According to r2SCAN meta-GGA, AgCu₂Al (R3̄m) (4.5 GPa) has a density of states within about 0.2 eV of the Fermi energy of 0.247 states/eV per atom.
According to DFT (PBEsol), L12 PtAu3 (Pm-3m) (+1% uniaxial strain along [111], other dimensions held) (remark: doubtful: the k-mesh, or the interpolation on it, may be too coarse) has a density of states within about 0.2 eV of the Fermi energy of 0.469 states/eV per atom and an avg. Fermi velocity v_F of 6.767 10⁵ m/s.
At the DFT (PBEsol) level, BiRuO₃ (R3m) shows a density of states within about 0.2 eV of the Fermi energy of 0.596 states/eV per atom.
According to r2SCAN meta-GGA, TiNbCo₆ (P4/mmm) ((001)-plane biaxial strain: +1.5%) has a density of states within about 0.2 eV of the Fermi energy of 0.832 states/eV per atom, an energy relative to the unstrained structure of 5.359 meV/atom and a half-trace of the in-plane stress tensor (compression negative) of 5.195 GPa.